monoclinic HfO$_2$ (space group No. 14), substitutional osmium on the hafnium site, charge +2, spin 1, about C1 symmetry, nucleus: Hf with 7 O at 2.02 to 2.23 Å, 3.44 Å from the atom with the most spin
functional: HSE06
Voronoi atomic spin population ρ: 0.003 electrons
p-orbital spin population in the atom's PAW sphere: 0.001 electrons
atomic d spin population ρ$_d$ (PAW sphere): 0.002 electrons